{"formula": "RbKS3", "sg": "Cmc2_1", "case": "(100) face, 11.0 Å film", "xc": "DFT-r2SCAN", "avg. NN distance rNN [angstrom]": 2.521, "z_max − z_min of the slab's atomic positions [angstrom]": 10.69, "minimum distance between any two atoms [angstrom]": 2.057}
{"formula": "cadmium metastannate (CdSnO3)", "case": "(0001) film, about 15 Å thick (on the ordered crystal's own axes), with Mg for the outermost Cd", "xc": "DFT (LDA)", "avg. NN distance rNN [angstrom]": 2.038, "height difference Δz between the highest and lowest atoms [angstrom]": 12.50, "nearest-neighbour separation between a substitutional atom and the host film [angstrom]": 1.911}
{"formula": "gallium(II) sulfide (GaS)", "sg": "P-6m2", "case": "sheet, 2 layers", "xc": "r²SCAN+D3(BJ)", "avg. NN distance rNN [angstrom]": 2.326, "height difference Δz between the highest and lowest atoms [angstrom]": 12.35, "average interlayer distance d [angstrom]": 7.767}
{"formula": "TlGaSeTe", "sg": "P3m1", "case": "sheet, 2 layers", "xc": "PBE+D3(BJ)", "avg. NN distance rNN [angstrom]": 2.670, "height difference Δz between the highest and lowest atoms [angstrom]": 13.74, "average interlayer distance d [angstrom]": 8.447}
{"formula": "HfNbS4", "sg": "P2/m", "case": "sheet, 2 layers", "xc": "PBE+D3(BJ)", "avg. NN distance rNN [angstrom]": 2.488, "height difference Δz between the highest and lowest atoms [angstrom]": 8.799, "average interlayer distance d [angstrom]": 5.756}
{"formula": "Ga5NP3As", "sg": "Imm2", "case": "(100) face, 7.5 Å film", "xc": "DFT-r2SCAN", "avg. NN distance rNN [angstrom]": 2.220, "z_max − z_min of the slab's atomic positions [angstrom]": 6.850, "minimum distance between any two atoms [angstrom]": 1.915}
{"formula": "alpha-yttrium trialuminide", "case": "(0001) face, 6.8 Å film", "xc": "DFT-PBEsol", "avg. NN distance rNN [angstrom]": 2.818, "z_max − z_min of the slab's atomic positions [angstrom]": 4.614, "minimum distance between any two atoms [angstrom]": 2.683}
{"formula": "ordered NiGe0.5Si0.5", "sg": "Pmn2_1", "case": "(100) face, 10.2 Å film", "xc": "DFT-PBE", "avg. NN distance rNN [angstrom]": 2.300, "z_max − z_min of the slab's atomic positions [angstrom]": 8.616, "minimum distance between any two atoms [angstrom]": 2.239}
{"formula": "WMoGeSi3", "sg": "Amm2", "case": "(010) surface, 9.1 Å film", "xc": "DFT-r2SCAN", "avg. NN distance rNN [angstrom]": 2.532, "z_max − z_min of the slab's atomic positions [angstrom]": 7.297, "minimum distance between any two atoms [angstrom]": 2.475}
{"formula": "As3P", "sg": "R-3m", "case": "(10-11) face, 16.2 Å film", "xc": "DFT-PBEsol", "avg. NN distance rNN [angstrom]": 2.405, "z_max − z_min of the slab's atomic positions [angstrom]": 13.30, "minimum distance between any two atoms [angstrom]": 2.380}
{"formula": "VS2", "sg": "P-3m1", "case": "sheet, 3 layers", "xc": "PBE+D3(BJ)", "avg. NN distance rNN [angstrom]": 2.331, "height difference Δz between the highest and lowest atoms [angstrom]": 14.20, "average interlayer distance d [angstrom]": 5.620}
{"formula": "SnSSe", "sg": "P3m1", "case": "sheet, 3 layers", "xc": "PBE+D3(BJ)", "avg. NN distance rNN [angstrom]": 2.644, "height difference Δz between the highest and lowest atoms [angstrom]": 14.94, "average interlayer distance d [angstrom]": 5.928}
{"formula": "PbCdSeTe", "sg": "R3m", "case": "(11-20) surface, 4.3 Å film", "xc": "DFT-PBEsol", "avg. NN distance rNN [angstrom]": 2.685, "z_max − z_min of the slab's atomic positions [angstrom]": 2.675, "minimum distance between any two atoms [angstrom]": 2.599}
{"formula": "WMoTeSe3", "case": "sheet", "xc": "DFT-PBEsol", "avg. NN distance rNN [angstrom]": 2.549, "height difference Δz between the highest and lowest atoms [angstrom]": 3.545, "unit cell dimension a [angstrom]": 3.321, "b lattice parameter [angstrom]": 5.746, "mean interatomic distance between selenium and its 3 nearest neighbouring atoms [angstrom]": 2.524, "mean interatomic distance between tellurium and its 3 nearest neighbouring atoms [angstrom]": 2.693}
{"formula": "ordered Hf0.5Ti0.5SSe", "sg": "Pm", "case": "sheet, 2 layers", "xc": "PBE+D3(BJ)", "avg. NN distance rNN [angstrom]": 2.497, "height difference Δz between the highest and lowest atoms [angstrom]": 8.924, "average interlayer distance d [angstrom]": 5.859}
{"formula": "ZrVNi4", "sg": "C2/m", "case": "(100) face, 15.5 Å film", "xc": "DFT-PBEsol", "avg. NN distance rNN [angstrom]": 2.459, "z_max − z_min of the slab's atomic positions [angstrom]": 14.06, "minimum distance between any two atoms [angstrom]": 2.404}